Crystal; System; Functional; Remark; Electron affinity (EA) [eV]
titanium(IV) selenide; two-dimensional crystal, constrained to the SnSe₂ lattice; AM05; -; 5.4
GeSb₂Se₄; two-dimensional crystal; LDA; doubtful; 5.7
GST-124; two-dimensional crystal; PBEsol; doubtful; 4.2
ZrAsBr; sheet, -1.2% uniaxial strain in its plane, at right angles to a shortest lattice vector; PW91; doubtful; 3.6
CoCl2; sheet, +1% uniaxial strain along a shortest lattice vector; WC; -; 6.1
boron antimonide; two-dimensional crystal; r2SCAN+D3(BJ); -; 4.2
Sb₂Se₂Te; two-dimensional crystal, +1.6% equibiaxial in-plane strain; PBEsol; doubtful; 5.0
ordered Hf₀.₅Zr₀.₅Se₂; two-dimensional crystal; PBE; -; 5.1
ScNbN2Br2; sheet; PBEsol; doubtful; 6.1
Sc2SeTe2; sheet; AM05; doubtful; 4.7
ordered W₀.₅Mo₀.₅Se₀.₅STe₀.₅; two-dimensional crystal, uniaxial strain of +1.6% parallel to the shortest primitive vector; HSE06@PBE; doubtful; 4.1
BiSbS₃; two-dimensional crystal; PBE; doubtful; 5.2
tungsten sulfide selenide; two-dimensional crystal; PBEsol; doubtful; 3.3
ordered Sn₀.₅Ge₀.₅Se₀.₅Te₀.₅; two-dimensional crystal, uniaxial strain of -1.6% parallel to the shortest primitive vector; LDA; doubtful; 3.7
ordered In₀.₅Ga₀.₅S; two-dimensional crystal, constrained to the InGaSe₂ lattice; HSE06; doubtful; 4.5
HgSnBr₆; two-dimensional crystal; HSE06; -; 5.0